Simulation summary

Q: What does r2SCAN+rVV10 give for NbSe3 in P21/m?
A: The Bader volume averaged over Nb sites is 13.0 Å3 and the Bader volume averaged over Se sites is 24.1 Å3.

Task: estimate the r2SCAN result for Tl2PbSnF6 in P1.
Answer: Bader volume averaged over Tl sites 31.2 Å3, Bader volume averaged over Pb sites 24.9 Å3, Bader volume averaged over Sn sites 23.5 Å3 and Bader volume averaged over F sites 15.1 Å3

Task: estimate the r2SCAN result for Mg3Ir2Al in Fd-3m.
Answer: Bader volume averaged over Mg sites 6.7 Å3, Bader volume averaged over Ir sites 37.2 Å3 and Bader volume averaged over Al sites 5.8 Å3

Q: What does r2SCAN+U give for LiBaTiF6 in C2/c?
A: The Bader volume averaged over Li sites is 2.9 Å3, the Bader volume averaged over Ba sites is 26.0 Å3, the Bader volume averaged over Ti sites is 8.0 Å3 and the Bader volume averaged over F sites is 16.2 Å3.

Task: estimate the r2SCAN+rVV10 result for monoclinic Ba2Sr3CaTe6 in C2/m, monoclinic.
Answer: Bader volume averaged over Ba sites 28.5 Å3, Bader volume averaged over Sr sites 20.9 Å3, Bader volume averaged over Ca sites 16.1 Å3 and Bader volume averaged over Te sites 53.9 Å3

Q: What does r2SCAN+U+rVV10 give for RbTiBr3 in P-1?
A: The Bader volume averaged over Rb sites is 29.7 Å3, the Bader volume averaged over Ti sites is 12.2 Å3 and the Bader volume averaged over Br sites is 37.4 Å3.

Q: What does r2SCAN give for tetragonal MoAlSb in I4mm, tetragonal?
A: The Bader volume averaged over Mo sites is 19.5 Å3, the Bader volume averaged over Al sites is 9.6 Å3 and the Bader volume averaged over Sb sites is 22.1 Å3.

Task: estimate the r2SCAN result for cubic VAl10 in Fd-3m, cubic.
Answer: Bader volume averaged over V sites 15.2 Å3 and Bader volume averaged over Al sites 16.9 Å3

Q: What does r2SCAN+rVV10 give for monoclinic LuSbI6 in C2, monoclinic?
A: The Bader volume averaged over Lu sites is 15.2 Å3, the Bader volume averaged over Sb sites is 22.7 Å3 and the Bader volume averaged over I sites is 48.4 Å3.

Q: What does r2SCAN give for monoclinic HfZrC in C2/m, monoclinic?
A: The Bader volume averaged over Hf sites is 18.8 Å3, the Bader volume averaged over Zr sites is 16.8 Å3 and the Bader volume averaged over C sites is 14.8 Å3.

Task: estimate the r2SCAN result for tetragonal PtIn4 in P4/mmm, tetragonal.
Answer: Bader volume averaged over Pt sites 25.2 Å3 and Bader volume averaged over In sites 24.7 Å3

Q: What does r2SCAN give for tetragonal Bi2InO4Br in P4/mmm, tetragonal?
A: The Bader volume averaged over Bi sites is 20.1 Å3, the Bader volume averaged over In sites is 11.8 Å3, the Bader volume averaged over O sites is 12.7 Å3 and the Bader volume averaged over Br sites is 32.4 Å3.

Task: estimate the r2SCAN+U result for triclinic Na2NiSi4O10 in P-1, triclinic.
Answer: Bader volume averaged over Na sites 9.0 Å3, Bader volume averaged over Ni sites 10.9 Å3, Bader volume averaged over Si sites 2.8 Å3 and Bader volume averaged over O sites 17.0 Å3

Task: estimate the r2SCAN result for tetragonal Hf2Pd3Zn in P4mm, tetragonal.
Answer: Bader volume averaged over Hf sites 13.3 Å3, Bader volume averaged over Pd sites 19.6 Å3 and Bader volume averaged over Zn sites 15.1 Å3

Q: What does r2SCAN give for rhombohedral Mg2Am3Sb3O14 in R-3m, rhombohedral?
A: The Bader volume averaged over Mg sites is 5.2 Å3, the Bader volume averaged over Am sites is 17.2 Å3, the Bader volume averaged over Sb sites is 8.9 Å3 and the Bader volume averaged over O sites is 13.5 Å3.

Q: What does r2SCAN give for hexagonal Pd3Pt3Zn in P63/m, hexagonal?
A: The Bader volume averaged over Pd sites is 14.9 Å3, the Bader volume averaged over Pt sites is 16.3 Å3 and the Bader volume averaged over Zn sites is 10.9 Å3.